DFT-LDA run on monoclinic ordered InSe0.5S0.5 (space group Pm), two-dimensional crystal, 2L finished: ionization potential (IP) = 6.03 eV
PBEsol+D3(BJ) run on orthorhombic Sb2Te3 (space group Pnma), two-dimensional crystal, layer count 1 finished: ionization potential (IP) = 4.83 eV
hybrid DFT (HSE06) run on trigonal CuI (space group P3m1), two-dimensional crystal, 4L finished: ionization potential (IP) = 5.57 eV [experiment: CuI (F-43m): ionisation energy = 6 eV (photoemission threshold)]
DFT (r2SCAN) run on GeP, two-dimensional crystal finished: ionization potential (IP) = 5.91 eV
DFT (PBE) run on monoclinic HfSnS3Se (space group Cm), two-dimensional crystal, layer count 1 (remark: doubtful) finished: ionization potential (IP) = 6.48 eV
r²SCAN+rVV10 run on In3AlP4 (space group Cm), (010) surface, 10.3 Å film finished: ionization potential (IP) = 5.59 eV
hybrid DFT (HSE06) run on rhombohedral SnSb2S2Te2 (space group R3m), two-dimensional crystal, layer count 1 (remark: doubtful) finished: ionization potential (IP) = 5.35 eV
DFT-LDA run on α-HgI2 (space group P4_2/nmc), two-dimensional crystal, 2L finished: ionization potential (IP) = 6.19 eV
DFT (PBEsol) run on (11-20)-oriented rhombohedral Zn2PI surface (space group R3m), 4.0 Å thin film finished: ionization potential (IP) = 5.89 eV
DFT (r2SCAN) run on (110)-oriented AlSb surface, 8.7 Å thin film finished: ionization potential (IP) = 5.12 eV [experiment: ionisation energy = 5.15 eV (single crystal, (110) face, photoelectric threshold)]
DFT (r2SCAN) run on β-Li2SO4 (space group P21/c), (001) surface, 7.9 Å film finished: ionization potential (IP) = 7.28 eV
DFT (PBE) run on WTe2, sheet finished: ionization potential (IP) = 4.68 eV
HSE06@PBE run on (110)-oriented zinc-blende GaN surface, 15.9 Å thin film finished: ionization potential (IP) = 6.63 eV [experiment: GaN (P63mc): ionisation energy = 7.5 eV (p-type; sum of electron affinity and band gap)]
DFT (PBE) run on (100)-oriented monoclinic ordered Hf0.5Ti0.5O2 surface (space group C2), 4.8 Å thin film finished: ionization potential (IP) = 7.95 eV
HSE06@PBE run on SrAgSF (space group P4/nmm), (100) surface, 6.1 Å film finished: ionization potential (IP) = 4.40 eV
optB86b-vdW run on Si4H, two-dimensional crystal, outermost H replaced by Br finished: ionization potential (IP) = 5.49 eV